Calculated properties

With SevenNet-l3i5 (machine-learned potential), we obtain for ordered Ba0.5Ca0.5N2 (No. 5) a maximum zone-centre vibrational frequency of the computational cell of 1657 cm⁻¹. With HISS, we obtain for NiAl2 intermetallic (No. 225) a maximum zone-centre vibrational frequency of the computational cell of 336.2 cm⁻¹. Calculations on Ir2SOCl2 (No. 6) with HSE06+D3 yield a maximum zone-centre vibrational frequency of the computational cell of 569.6 cm⁻¹. With MACE-MPA-0 (machine-learned potential), we obtain for WPt4 intermetallic (No. 87) a maximum zone-centre vibrational frequency of the computational cell of 157.4 cm⁻¹. Calculations on the barium lead tin sulfide Ba2Pb3SnS6 (No. 5) with PET-MAD-S 1.6 (machine-learned potential) yield a maximum zone-centre vibrational frequency of the computational cell of 245.5 cm⁻¹. Calculations on BaCdAu2Zn intermetallic (No. 22) with DFT (PBEsol) yield a maximum zone-centre vibrational frequency of the computational cell of 147.4 cm⁻¹. With SevenNet-0 (machine-learned potential), we obtain for La5Si2O12 (C2/m) a maximum zone-centre vibrational frequency of the computational cell of 652.9 cm⁻¹. Calculations on MgZn3Se2Te2 (No. 5) with DFT (PBEsol) yield a maximum zone-centre vibrational frequency of the computational cell of 289.1 cm⁻¹, a mixing enthalpy with respect to I-42d Zn2SeTe and I-42d Mg2SeTe of 10.69 meV/atom and a hole effective mass m_h* harmonically averaged over directions of 0.274 m_0. With r2SCAN meta-GGA, we obtain for SrTa2SO5 (No. 8) a maximum zone-centre vibrational frequency of the computational cell of 745.5 cm⁻¹. Calculations on RbNa5H6 (P-62m) with r2SCAN meta-GGA yield a maximum zone-centre vibrational frequency of the computational cell of 1003 cm⁻¹. With r2SCAN meta-GGA, we obtain for the tin selenide SnSe (No. 87) a maximum zone-centre vibrational frequency of the computational cell of 204.5 cm⁻¹. Calculations on ordered Si0.25Ge0.75O2 (No. 1) with rigid-ion Morse (force field) yield a maximum zone-centre vibrational frequency of the computational cell of 1103 cm⁻¹. With r2SCAN meta-GGA, we obtain for the manganese telluride MnTe (No. 36) a maximum zone-centre vibrational frequency of the computational cell of 189.8 cm⁻¹ and a largest on-site spin moment of 4.477 μ_B. In experiments on MnTe (NiAs type, P63/mmc), the ordered moment is 5 μB (for Mn). With DFT (PBEsol), we obtain for PbGe3Sn2S2Se4 (No. 38) a maximum zone-centre vibrational frequency of the computational cell of 248.0 cm⁻¹ and a hole effective mass m_h* harmonically averaged over directions of 0.114 m_0. Calculations on MgSnSSe (No. 12) with HISS yield a maximum zone-centre vibrational frequency of the computational cell of 360.4 cm⁻¹. With r2SCAN+D4, we obtain for CsRb3AuBr3 (Amm2) a maximum zone-centre vibrational frequency of the computational cell of 94.63 cm⁻¹ and a mixing enthalpy with respect to Cmmm Cs4AuBr3 and Cmmm Rb4AuBr3 of 3.582 meV/atom. Calculations on Rb3K2AgBi2 intermetallic (No. 166) with HSE06 hybrid DFT yield a maximum zone-centre vibrational frequency of the computational cell of 156.0 cm⁻¹. With PET-OMAD-S (machine-learned potential), we obtain for the lanthanum vanadium oxide LaVO4 (No. 88) a maximum zone-centre vibrational frequency of the computational cell of 803.5 cm⁻¹. With DFT (PBEsol), we obtain for the cerium zirconium palladium antimonide CeZrPd2Sb2 (No. 12) (+3% uniaxial strain along [11-20], other dimensions held) a maximum zone-centre vibrational frequency of the computational cell of 184.8 cm⁻¹, a largest on-site spin moment of 0.776 μ_B, an E_strained − E_unstrained of 11.09 meV/atom and a uniaxial normal stress (compression negative) of 5.404 GPa. With DFT (PBEsol), we obtain for BaCa8As5P (No. 1) a maximum zone-centre vibrational frequency of the computational cell of 269.6 cm⁻¹, a mixing enthalpy with respect to R-3 BaCa8As6 and R-3 BaCa8P6 of 0.989 meV/atom and a hole effective mass m_h* harmonically averaged over directions of 0.487 m_0. Calculations on VCuPd2 intermetallic (No. 22) with MACE-MPA-0 (machine-learned potential) yield a maximum zone-centre vibrational frequency of the computational cell of 214.0 cm⁻¹. With SevenNet-l3i5 (machine-learned potential), we obtain for the strontium iron oxide Sr3FeO (No. 221) a maximum zone-centre vibrational frequency of the computational cell of 266.2 cm⁻¹. With AM05, we obtain for lime (CaO) a maximum zone-centre vibrational frequency of the computational cell of 383.0 cm⁻¹. Calculations on NiTa2S2O4 (No. 8) with r2SCAN meta-GGA yield a maximum zone-centre vibrational frequency of the computational cell of 781.9 cm⁻¹ and a largest on-site spin moment of 1.604 μ_B. With HSE06+D3, we obtain for ordered Zr0.25Ti0.75F2 (No. 160) a maximum zone-centre vibrational frequency of the computational cell of 555.9 cm⁻¹ and a mixing enthalpy with respect to R3m TiF2 and R3m ZrF2 of 12.36 meV/atom. Calculations on Cu2ZnSiSe2Te2 (No. 42) with HSE06 hybrid DFT yield a maximum zone-centre vibrational frequency of the computational cell of 389.5 cm⁻¹. With PET-MAD-S 1.6 (machine-learned potential), we obtain for Ge (No. 63) a maximum zone-centre vibrational frequency of the computational cell of 290.4 cm⁻¹. With r2SCAN meta-GGA, we obtain for ordered FeSi0.75Ge0.25 (No. 229) a maximum zone-centre vibrational frequency of the computational cell of 387.4 cm⁻¹ and a mixing enthalpy with respect to Pm-3m FeSi and Pm-3m FeGe of 34.81 meV/atom. Calculations on ZnSiP2 (No. 115) with B3LYP yield a maximum zone-centre vibrational frequency of the computational cell of 503.4 cm⁻¹. Calculations on BiSeBr (No. 11) with r2SCAN+D3(BJ) yield a maximum zone-centre vibrational frequency of the computational cell of 182.8 cm⁻¹. Calculations on Bi2O2Se (Immm) (on the lattice of Bi2O2S) with r2SCAN meta-GGA yield a maximum zone-centre vibrational frequency of the computational cell of 523.0 cm⁻¹. With r2SCAN meta-GGA, we obtain for BaSr3AsSbBr2 (No. 6) a maximum zone-centre vibrational frequency of the computational cell of 155.9 cm⁻¹ and a mixing enthalpy with respect to P2/m Sr4AsSbBr2 and P2/m Ba4AsSbBr2 of 0.514 meV/atom.